Calculated properties

compound; symmetry; case; method; remark; result
ScSe₂Te₂Y; P2₁/c, no. 14; temperature: 600, bands: hse06, carriers: electrons, doping: 19; AMSET without the carriers' screening of phonons (r²SCAN's bands fitted to HSE06's, with spin-orbit coupling); -; "mobility of electrons at 600 K by AMSET 59 cm²/(V s); mobility of electrons at 600 K by AMSET along the second-best axis 1 cm²/(V s); share of polar phonons in the pure crystal's scattering of electrons at 600 K 60 %; rate at which polar phonons scatter electrons in the pure crystal at 600 K 90.3 per ps; mobility with 10¹⁹ electrons per cm³ at 600 K by AMSET 51 cm²/(V s); conductivity with 10¹⁹ electrons per cm³ at 600 K by AMSET 82 S/cm"
Tl2SrSb4Si4O20; P-31m; -; rev-vdW-DF2; -; formation energy -2.10 eV per atom
BiSbTe₃; R3m, no. 160; temperature: 600, bands: hse06, carriers: holes, doping: 19; AMSET without the carriers' screening of phonons (r²SCAN's bands fitted to HSE06's, with spin-orbit coupling); -; "share of polar phonons in the pure crystal's scattering of holes at 600 K 82 %; rate at which polar phonons scatter holes in the pure crystal at 600 K 71.0 per ps; conductivity with 10¹⁹ holes per cm³ at 600 K by AMSET 284 S/cm; Seebeck coefficient with 10¹⁹ holes per cm³ at 600 K by AMSET 95 μV/K"
La₃O₇Rh; Cmcm, no. 63; -; r²SCAN, harmonic; -; "lowest optical phonon at Γ (negative if imaginary) by r2SCAN -16 cm⁻¹; highest phonon at Γ without the LO shift by r2SCAN 605 cm⁻¹; lowest phonon among the waves that double the cell (negative if imaginary) by r2SCAN -116 cm⁻¹; most imaginary phonon (negative, or 0 if there is none) by r2SCAN -116 cm⁻¹; top of the phonon spectrum by r2SCAN 617 cm⁻¹"
Sb₂SnSr; I4̄2d, no. 122; temperature: 300, bands: hse06; Boltzmann transport at a constant relaxation time (r²SCAN's bands fitted to HSE06's, with spin-orbit coupling); -; Seebeck coefficient without doping at 300 K 131 μV/K
Fe₃HfSb₃Ta₂; Imm2, no. 44; -; r2SCAN; -; net magnetic moment 0.00 μB per atom
Mg₂Mo₃O₈; P6₃mc, no. 186; (112̄0)-oriented surface; r2SCAN; -; ionization potential 5.83 eV
Li4Cu2Te3; P-3m1; -; r²SCAN+D4; -; volume 20.6 Å³ per atom
GeHgRb₂Te₆Zn₂; P2₁, no. 4; -; r²SCAN+rVV10; -; "lattice thermal conductivity along a at 300 K by the Boltzmann equation in r2SCAN 0.35 W/(m K); lattice thermal conductivity along b at 300 K by the Boltzmann equation in r2SCAN 0.31 W/(m K); lattice thermal conductivity along c at 300 K by the Boltzmann equation in r2SCAN 0.26 W/(m K); free path beyond which half of the heat is carried at 300 K by the Boltzmann equation in r2SCAN 4.0 nm; mean lattice thermal conductivity with one isotope of each element at 300 K by the Boltzmann equation in r2SCAN 0.31 W/(m K); share of the heat-carrying phonons' scattering that is by four-phonon collisions at 300 K by the Boltzmann equation in r2SCAN 29.1 %"
Al₄LaNaSi₄; P3̄m1, no. 164; -; r²SCAN, with independent particles; -; "film's extinction coefficient k at 365 nm 2.72; film's refractive index n at 365 nm 3.93"
LaNiGa2; C2/m; -; r2SCAN; -; bulk modulus 90 GPa
BeBi₂O₄; Fddd, no. 70; -; r²SCANh; -; net magnetic moment 0.00 μB per atom
BaCaN4; C2/m; (111) surface; LDA; -; work function 1.91 eV
NO₂SrW; Pmma, no. 51; -; r2SCAN; -; bulk modulus 216 GPa
CsBaSb; P-62m; (10-10) surface; r2SCAN; -; surface energy 0.37 J/m²
AuO; C2/c, no. 15; -; Meep, on r²SCAN; -; "wire-grid extinction ratio at 193 nm 19.5 dB; wire-grid transmittance at 193 nm 28 %"
GeVO4F; P21/m; -; r²SCAN+rVV10; -; bulk modulus 77 GPa
B₂BeS₄; Pc, no. 7; -; r2SCAN; without LO-TO splitting; highest zone-center phonon frequency 744 cm⁻¹
Ga₂GeMgSb₄; I4̄2m, no. 121; -; r²SCAN+rVV10; -; formation energy -0.15 eV per atom
M'-ErO₄Ta; -; (010)-oriented surface; r2SCAN; 4f levels left out; ionization potential 7.99 eV
As₃GaMgSi; P222₁, no. 17; -; HSE06; -; computed least direct gap 1.81 eV
O₁₀Ru₃Sr₄; Cmce, no. 64; -; r2SCAN; -; "density 6.20 g/cm³; energy above competing phases -1 meV/atom; cohesive energy 5.38 eV/atom; states at Fermi level 0.16 per eV per atom"
S₂Sb; C2/m, no. 12; -; strained cells' levels (r²SCAN, without spin-orbit coupling); -; electrons' deformation potential 3.2 eV
S₄Sc₂Sr; Pnma, no. 62; -; r²SCAN+rVV10; -; bulk modulus 78 GPa
SmNiB3C; I-42m; -; r2SCAN; -; resistivity at 300 K of a square wire 8 nm wide in r2SCAN 53.9 μΩ cm
CaNb₄O₈Sr₂Te; P2₁/m, no. 11; -; r2SCAN; -; net magnetic moment 0.00 μB per atom
SSeSn₂; Pmc2₁, no. 26; -; r²SCAN+rVV10; -; "density 5.57 g/cm³; energy above competing phases 5 meV/atom; cohesive energy 3.67 eV/atom"
GaIrZn; Fdd2, no. 43; (010)-oriented surface; r2SCAN; -; work function 4.83 eV
Ca2Tm2Cu5O10; P21/c; temperature: 300; r²SCAN+U; without scattering by spins; "lattice thermal conductivity in its best direction at 300 K by the Boltzmann equation in r2SCAN+U 5.08 W/(m K); mean lattice thermal conductivity with one isotope of each element at 300 K by the Boltzmann equation in r2SCAN+U 4.35 W/(m K); lattice thermal conductivity along a at 300 K by the Boltzmann equation in r2SCAN+U 3.90 W/(m K); lattice thermal conductivity along b at 300 K by the Boltzmann equation in r2SCAN+U 4.27 W/(m K); lattice thermal conductivity along c at 300 K by the Boltzmann equation in r2SCAN+U 5.04 W/(m K)"
BaSrMg3F10; P21/c; -; r2SCAN; -; formation energy -3.97 eV per atom
HgPt₅Zn₄; P4/m, no. 83; (111)-oriented surface; r2SCAN; -; surface energy 1.41 J/m²
MoN₃V₂; P6̄m2, no. 187; -; r2SCAN; -; "shear modulus 251 GPa; Young's modulus 610 GPa"